1. clean monoclinic HfO2(001) surface, C atom (bonded to 3 H and Si; one of 5 alike) of intact adsorbed SiMe3(NHSiMe3), coverage = 0.95/nm2: HSE06 ΔSCF on r2SCAN+rVV10 geometries (remark: not checked against measurements; the surface is metastable, as it has a lower form; at best metastable, as a reacted form is lower; a bond of the surface opens) core-level C 1s binding-energy shift (relative to C bonded to 3 H and Si in gaseous SiMe3(NHSiMe3)) 0.01 eV
2. CF2 + bare WC(0001) (W-terminated) system, coverage 1.14 per nm², reacted: split into CF (on W) and F (on W), 1 C-F bond opened: r2SCAN+rVV10 (remark: this method missed its lab check; other products may be lower) energy change on reactive adsorption of the gas-phase molecule (negative if exothermic) -5.38 eV
3. Cr monomer at an A step (square microfacet) on Ir(111): RPBE (remark: the same calculation in r2SCAN+rVV10 missed its lab check on barriers) activation energy for adatom hopping on the upper terrace 0.165 eV, energy barrier for hops parallel to the step, at its lower edge 0.628 eV, barrier for adatom descent by rolling over the step edge, from the upper-edge site 0.336 eV, Ehrlich–Schwöbel barrier via hopping (saddle-point energy at the step minus that on the terrace) 0.166 eV, step-edge exchange barrier for downward transport, referenced to the adatom at the upper edge 0.732 eV, additional step-edge barrier for exchange descent, taken as descent saddle energy minus terrace saddle energy 0.562 eV
4. amorphous indium-zinc oxide (1:1 In:Zn), O atom (bonded to 2 In and 1 Zn; 3.21 Å from the defect) at interstitial H (charge +1; as a hydroxyl; nearest metals Zn at 2.2 Å, In at 2.6 Å, In at 2.7 Å, In at 2.7 Å and In at 2.9 Å): r²SCAN (remark: not checked against measurements; a learned potential made the glass; without the cell's charged background, about 0.2 eV higher per unit of positive charge; with the core hole its sign may differ) initial-state oxygen 1s core-electron binding energy minus its mean value in the film without defects -0.17 eV, initial-state chemical shift of the O 1s XPS binding energy from the same atom's defect-free value 0.19 eV
5. NH2 adsorbed on bare Re(0001), coverage 0.95 per nm², intact: r2SCAN+rVV10 shortest N(adsorbate)-Re(surface) bond length 2.14 Å, largest change in N–H bond distance upon adsorption -0.011 Å
6. adsorbate-free Mo(110), reacted SiH3 (split into SiH (on Mo) and 2 × H (on Mo)), coverage = 0.89/nm2: r2SCAN on r2SCAN+rVV10 geometries (remark: other products may be lower) work function after adsorption 4.69 eV
7. amorphous In-Ga-Zn-O (In:Ga:Zn = 1:1:2), Ga atom (bonded to 4 O; 3.02 Å from the defect) at interstitial H (charge -1; as H on metal; nearest metals Zn at 1.6 Å, Ga at 1.8 Å, Zn at 2.9 Å, Ga at 3.0 Å and Ga at 3.3 Å): r²SCAN (remark: such values missed their lab check; a learned potential made the glass; usually not the lowest form at this charge; includes a lasting rearrangement of the glass) C_Q(⁷¹Ga) -11.8 MHz, quadrupolar asymmetry 0.68
8. C (Fd-3m), Sn on C's site next to interstitial C, charge +1, Cs symmetry: r²SCAN (remark: the defect has a further local mode, which wasn't calculated) interatomic distance d_C–C from the defect C, averaged over 2 adjacent C atoms 1.326 Å, total spin moment m_spin 1 μ_B